DFT results

When monoclinic Ta2V4N3 in C2/m, #12 is calculated with PET-OMat-S (machine-learned potential), the isotropic shear modulus μ (Hill approximation) is 96.33 GPa, the aggregate Young's modulus Y (VRH) is 256.8 GPa, the largest normal-mode wavenumber at the simulation cell's Brillouin-zone center is 694.8 cm-1, the mixing energy relative to Ta2N and V2N in the P-31m structure is 51.70 meV per atom, the νH is 0.333 and the isotropic aggregate VP is 6.312 km s⁻¹.
We ran r2SCAN on BaSr2ZnSi2O8 in P-3m1 (-0.75% biaxial strain in the (11-20) plane) and found that its ε(0) is 17.
We ran PET-OMat-S (machine-learned potential) on hexagonal ZnTe in P63mc, #186 (under uniaxial strain of -1.5% in the [11-20] direction) and found that its E_strained − E_unstrained is 1.199 meV per atom and its stress along the uniaxial loading direction (positive for tension) is -0.882 GPa.
When Ba2CaS3 in Immm (on the lattice of Ba2SrS3) is calculated with PBEsol, the frequency of the lowest Γ-point optical mode (negative values denote imaginary frequencies) is 39.93 cm-1, the mean clamped-ion dielectric constant is 4.998 and the long-wavelength refractive index n∞ averaged over polarisation directions is 2.236.
We ran r2SCAN on cubic ordered Mg0.25Hg0.75Se in P-43m, #215 and found that its theoretical band gap Eg is 0.3 eV.
When monoclinic InGa2NAs2 in Cm, #8 is calculated with PBEsol, the B0 is 82 GPa.
We ran PBEsol on rhombohedral SrNiCu2 in R-3m, #166 and found that its orientation-averaged ρλ product is 13.94 10⁻¹⁶ Ω m², its ab-plane ρ × λ is 11.35 10⁻¹⁶ Ω m², its product of resistivity and electron mean free path along the c direction is 25.71 10⁻¹⁶ Ω m², its νH is 0.303, its isotropic aggregate VP is 4.277 km s⁻¹ and its polycrystalline transverse sound velocity is 2.272 km s⁻¹.
We ran SCAN+rVV10 on tetragonal ordered Hf0.5Zr0.5RuBi in P-4m2, #115 and found that its ΔEf is -0.4 eV atom⁻¹.
We ran r2SCAN+D3(BJ) on triclinic TeICl in P1, #1 and found that its theoretical direct gap Eg,dir is 1.221 eV.
When Cd2InBiO6 in R3 is calculated with PBE0+SOC, the C33 is 187.2 GPa, the C44 is 59.25 GPa, the νH is 0.322, the isotropic aggregate VP is 5.370 km s⁻¹, the polycrystalline transverse sound velocity is 2.751 km s⁻¹ and the Debye temperature from elastic constants is 388.5 K.
We ran rev-vdW-DF2 on cubic W2ZnO4 in Fd-3m, #227 ((111) plane strained biaxially by -2.25%) and found that its density of states within about 0.4 eV of the Fermi energy is 0.422 states/eV per atom.
We ran HSE06+BSE on B3 MgSe (+2.4% (001) biaxial strain, out-of-plane dimension fixed) and found that its index of refraction n at a wavelength of 589 nm accounting for electron-hole attraction is 2.466. Experiment gives unstrained MgSe (phase not stated) a refractive index of 2.44 (at 589 nm).